low-density amorphous InGaZnO4 (5.53 g/cm³), O atom (bonded to 2 Ga and 1 Zn; 2.96 Å from the defect) at interstitial H (charge +1; as a hydroxyl; nearest metals Zn at 2.3 Å, Ga at 2.4 Å, Zn at 2.8 Å, Zn at 2.9 Å and Zn at 3.1 Å) | r²SCAN (remark: such values missed their lab check; a learned potential made the glass) | electric quadrupole coupling constant C_Q of the O-17 nucleus 5.67 MHz | asymmetry parameter η of the electric field gradient tensor 0.54
monoclinic Ga2O3, Al incorporated on the Ga sublattice, 4i Wyckoff site, 4 O neighbours, mean distance 1.85 Å, most favourable growth conditions, Δμ_Al = -3.22 eV and Δμ_Ga = -0.17 eV relative to the elemental phases | r2SCAN with HSE06 band edges (remark: not checked against measurements) | defect formation energy at the valence band maximum (q = 0) 0.15 eV | defect formation enthalpy with the Fermi energy at midgap 0.15 eV
CH4 on am-SiO2 with a surface OH concentration of 4.1×10¹⁴ cm⁻², molecular adsorbate, areal density 0.69 nm⁻² | RPBE-D3//r2SCAN+rVV10 (remark: the same calculation in r2SCAN+rVV10 missed its lab check; one small patch, and a learned potential made the glass; the surface is metastable, as it has a lower form) | adsorbate binding energy E_b (more negative = stronger binding) -0.24 eV
monoclinic ZrO2, Mo incorporated on the Zr sublattice, spin state with total moment 2 μB for defect charge 0 and 3 μB for defect charge -1 | HSE06 (remark: such barriers missed their lab check, and real ones can be far lower) | ΔE_b for electron capture, q = 0 (classical, from potential energy curves along the configuration coordinate) 0.00 eV | Marcus barrier for conduction-band electron capture by the 0 charge state 0.00 eV